formula, case, theory, shortest distance from the molecule's C to the surface's W [Å], height of the precursor's Hf above the undisturbed layer's top heavy atom [Å], net Bader charge of the adsorbed molecule [e]
bare W(110), "(cyclopentadienyl)trimethoxohafnium adsorbed on a full inhibitor layer of butanethiol (bound by BuSH → C4H9* + S* + ½ H2; 2.7 per nm²), less one molecule per cell,, 1.48 nm² cell", r2SCAN+rVV10, 3.13, 1.0, -0.03